First-principles data

orthorhombic Nb₂AsP in Imm2, no. 44, (010) slab, 5.1 Å film by DFT-PBE (remark: doubtful: it includes the strain energy of another functional's geometry) → specific surface energy 2.54 J/m²
GeCrTe₃, vanadium-for-chromium substitution in a sheet, 25% V by DFT (r2SCAN) → theoretical largest energy gap near the Fermi level 0.418 eV, theoretical E_gap (HOMO-LUMO) 0.267 eV
Ta2NbWMo2 in Cmm2 by PET-OMat-S (machine-learned potential) → mean atomic volume 17.0 Å³ per atom
orthorhombic ZrNiGe₂ in Pmn2₁, no. 31, (100) slab, 3.9 Å film by DFT-PBEsol (remark: doubtful: it includes the strain energy of another functional's geometry) → specific surface energy 1.39 J/m²